First-principles data

IrSbTe (P213), neutral Te vacancy, Te-rich by r²SCAN+rVV10 => E_f 4.4 eV
Fe5Ir3 (Cmmm), neutral Fe-site vacancy, Fe-rich by r2SCAN => E_f 1.6 eV
V2RuGe (F-43m), neutral vanadium-site vacancy, V-rich by r2SCAN => E_f 0.2 eV
Cu3Pt3S8 (R-3m), neutral Cu-site vacancy, Cu-rich by r2SCAN => E_f 0.6 eV